- K2Cd(N3)4 in #82: r2SCAN formation enthalpy 0.1 eV/atom